DFT results

[r²SCAN+rVV10] epitaxial Cu strained to the in-plane lattice of Ag(100) (remark: this method missed its lab check on wetting): energy per atom to add monolayer 1 from the unstrained bulk metal (negative if it wets) = 0.57 eV, energy per atom to add monolayer 2 from the unstrained bulk metal = 0.04 eV, energy per atom to add monolayer 3 from the unstrained bulk metal = 0.07 eV, change in surface energy from the first monolayer, against the bulk metal = 1.10 J/m², binding energy per atom of the first monolayer against free atoms (positive if bound) = 3.57 eV, energy per atom to bury the first monolayer under the substrate's top layer = -0.33 eV
[r²SCAN+rVV10] epitaxial Co strained to the in-plane lattice of Cu(111) (remark: this method missed its lab check on wetting; the reference is hcp Co, though this method puts fcc lower): energy per atom to add monolayer 1 from the unstrained bulk metal (negative if it wets) = 0.45 eV, energy per atom to add monolayer 2 from the unstrained bulk metal = -0.10 eV, energy per atom to add monolayer 3 from the unstrained bulk metal = 0.05 eV, change in surface energy from the first monolayer, against the bulk metal = 1.33 J/m²
[r²SCAN+rVV10] epitaxial Ti strained to the in-plane lattice of Mo(110) (remark: this method missed its lab check on wetting): energy per atom to add monolayer 1 from the unstrained bulk metal (negative if it wets) = -0.56 eV, energy per atom to add monolayer 2 from the unstrained bulk metal = 0.04 eV, energy per atom to add monolayer 3 from the unstrained bulk metal = 0.09 eV, change in surface energy from the first monolayer, against the bulk metal = -1.27 J/m², binding energy per atom of the first monolayer against free atoms (positive if bound) = 5.43 eV, energy per atom to bury the first monolayer under the substrate's top layer = 0.22 eV
[rev-vdW-DF2] pseudomorphic nickel on a bare TaC (100) surface (remark: the same calculation in r2SCAN+rVV10 missed its lab check on wetting): energy per atom to add monolayer 1 from the unstrained bulk metal (negative if it wets) = 0.62 eV, energy per atom to add monolayer 2 from the unstrained bulk metal = 0.07 eV, energy per atom to add monolayer 3 from the unstrained bulk metal = 0.12 eV, change in surface energy from the first monolayer, against the bulk metal = 1.01 J/m²
[rev-vdW-DF2] pseudomorphic Ti on TiN(111) with a full monolayer of O on the next N sites (remark: the same calculation in r2SCAN+rVV10 missed its lab check on wetting; an idealized termination): energy per atom to add monolayer 1 from the unstrained bulk metal (negative if it wets) = 0.40 eV, energy per atom to add monolayer 2 from the unstrained bulk metal = -0.41 eV, energy per atom to add monolayer 3 from the unstrained bulk metal = 0.05 eV, change in surface energy from the first monolayer, against the bulk metal = 0.82 J/m², binding energy per atom of the first monolayer against free atoms (positive if bound) = 4.99 eV
[r²SCAN+rVV10] epitaxial W strained to the in-plane lattice of Os(0001) (remark: this method missed its lab check on wetting): energy per atom to add monolayer 1 from the unstrained bulk metal (negative if it wets) = 0.25 eV, energy per atom to add monolayer 2 from the unstrained bulk metal = 0.42 eV, energy per atom to add monolayer 3 from the unstrained bulk metal = 0.48 eV, change in surface energy from the first monolayer, against the bulk metal = 0.62 J/m², binding energy per atom of the first monolayer against free atoms (positive if bound) = 8.10 eV, energy per atom to bury the first monolayer under the substrate's top layer = -0.22 eV
[RPBE] epitaxial Ti strained to the in-plane lattice of Au(111) (remark: the same calculation in r2SCAN+rVV10 missed its lab check on wetting): energy per atom to add monolayer 1 from the unstrained bulk metal (negative if it wets) = 0.39 eV, energy per atom to add monolayer 2 from the unstrained bulk metal = -0.26 eV, energy per atom to add monolayer 3 from the unstrained bulk metal = 0.11 eV, change in surface energy from the first monolayer, against the bulk metal = 0.81 J/m², binding energy per atom of the first monolayer against free atoms (positive if bound) = 4.42 eV, energy per atom to bury the first monolayer under the substrate's top layer = -1.03 eV
[RPBE] pseudomorphic Os on bare WC(0001), ending in W (remark: the same calculation in r2SCAN+rVV10 missed its lab check on wetting): energy per atom to add monolayer 1 from the unstrained bulk metal (negative if it wets) = -0.17 eV, energy per atom to add monolayer 2 from the unstrained bulk metal = 0.46 eV, energy per atom to add monolayer 3 from the unstrained bulk metal = 0.07 eV, change in surface energy from the first monolayer, against the bulk metal = -0.38 J/m², binding energy per atom of the first monolayer against free atoms (positive if bound) = 7.77 eV
[RPBE] pseudomorphic silver on a bare TaC (100) surface (remark: the same calculation in r2SCAN+rVV10 missed its lab check on wetting): energy per atom to add monolayer 1 from the unstrained bulk metal (negative if it wets) = 0.35 eV, energy per atom to add monolayer 2 from the unstrained bulk metal = -0.08 eV, energy per atom to add monolayer 3 from the unstrained bulk metal = -0.06 eV, change in surface energy from the first monolayer, against the bulk metal = 0.56 J/m², binding energy per atom of the first monolayer against free atoms (positive if bound) = 1.67 eV
[GGA-PBEsol] epitaxial W strained to the in-plane lattice of Au(111) (remark: the same calculation in r2SCAN+rVV10 missed its lab check on wetting): energy per atom to add monolayer 1 from the unstrained bulk metal (negative if it wets) = 1.78 eV, energy per atom to add monolayer 2 from the unstrained bulk metal = -0.01 eV, energy per atom to add monolayer 3 from the unstrained bulk metal = 0.41 eV, change in surface energy from the first monolayer, against the bulk metal = 3.94 J/m², binding energy per atom of the first monolayer against free atoms (positive if bound) = 7.37 eV, energy per atom to bury the first monolayer under the substrate's top layer = -0.81 eV
[rev-vdW-DF2] epitaxial Cu strained to the in-plane lattice of Al(100) (remark: the same calculation in r2SCAN+rVV10 missed its lab check on wetting): energy per atom to add monolayer 1 from the unstrained bulk metal (negative if it wets) = 0.09 eV, energy per atom to add monolayer 2 from the unstrained bulk metal = 0.13 eV, energy per atom to add monolayer 3 from the unstrained bulk metal = 0.03 eV, change in surface energy from the first monolayer, against the bulk metal = 0.17 J/m², binding energy per atom of the first monolayer against free atoms (positive if bound) = 3.51 eV, energy per atom to bury the first monolayer under the substrate's top layer = -0.35 eV
[rev-vdW-DF2] epitaxial Pd strained to the in-plane lattice of Rh(110) (remark: the same calculation in r2SCAN+rVV10 missed its lab check on wetting): energy per atom to add monolayer 1 from the unstrained bulk metal (negative if it wets) = -0.37 eV, energy per atom to add monolayer 2 from the unstrained bulk metal = -0.08 eV, energy per atom to add monolayer 3 from the unstrained bulk metal = 0.05 eV, change in surface energy from the first monolayer, against the bulk metal = -0.58 J/m², binding energy per atom of the first monolayer against free atoms (positive if bound) = 4.40 eV, energy per atom to bury the first monolayer under the substrate's top layer = 0.60 eV
[r²SCAN+rVV10] epitaxial Mo strained to the in-plane lattice of Rh(110) (remark: this method missed its lab check on wetting; the slab's magnetism may be an artefact): energy per atom to add monolayer 1 from the unstrained bulk metal (negative if it wets) = 0.09 eV, energy per atom to add monolayer 2 from the unstrained bulk metal = 0.34 eV, energy per atom to add monolayer 3 from the unstrained bulk metal = 0.36 eV, change in surface energy from the first monolayer, against the bulk metal = 0.15 J/m², binding energy per atom of the first monolayer against free atoms (positive if bound) = 5.89 eV, energy per atom to bury the first monolayer under the substrate's top layer = -0.68 eV
[GGA-PBEsol] pseudomorphic Ta on bare MgO(100) (remark: the same calculation in r2SCAN+rVV10 missed its lab check on wetting): energy per atom to add monolayer 1 from the unstrained bulk metal (negative if it wets) = 2.47 eV, energy per atom to add monolayer 2 from the unstrained bulk metal = -0.12 eV, energy per atom to add monolayer 3 from the unstrained bulk metal = 0.25 eV, change in surface energy from the first monolayer, against the bulk metal = 4.49 J/m², binding energy per atom of the first monolayer against free atoms (positive if bound) = 6.46 eV
[GGA-PBEsol] epitaxial Ir strained to the in-plane lattice of Mo(100) (remark: the same calculation in r2SCAN+rVV10 missed its lab check on wetting): energy per atom to add monolayer 1 from the unstrained bulk metal (negative if it wets) = -0.47 eV, energy per atom to add monolayer 2 from the unstrained bulk metal = 0.83 eV, energy per atom to add monolayer 3 from the unstrained bulk metal = 0.64 eV, change in surface energy from the first monolayer, against the bulk metal = -0.77 J/m², binding energy per atom of the first monolayer against free atoms (positive if bound) = 8.85 eV, energy per atom to bury the first monolayer under the substrate's top layer = 0.77 eV
[r²SCAN+rVV10] pseudomorphic Ni on Mo(110) (remark: this method missed its lab check on wetting): energy per atom to add monolayer 1 from the unstrained bulk metal (negative if it wets) = -0.14 eV, energy per atom to add monolayer 2 from the unstrained bulk metal = 0.42 eV, energy per atom to add monolayer 3 from the unstrained bulk metal = 0.38 eV, change in surface energy from the first monolayer, against the bulk metal = -0.31 J/m², binding energy per atom of the first monolayer against free atoms (positive if bound) = 4.98 eV, energy per atom to bury the first monolayer under the substrate's top layer = 0.68 eV